* a-InGaZnO4 obtained at a quenching rate of 3 K ps⁻¹, O atom (bonded to 1 In, 1 Ga and 1 Zn; 3.55 Å from the defect) at an O vacancy (charge 0; the missing O was bonded to 1 In, 1 Ga and 2 Zn; nearest metals In at 1.5 Å, Ga at 1.8 Å, Zn at 2.2 Å, Zn at 2.7 Å and Ga at 3.5 Å): r2SCAN (remark: not checked against measurements; a learned potential made the glass; includes a lasting rearrangement of the glass; with the core hole its sign may differ) initial-state chemical shift of the O 1s binding energy from its mean in the defect-free film -0.42 eV, initial-state O 1s core-level binding energy shift relative to the same atom in the defect-free structure 0.02 eV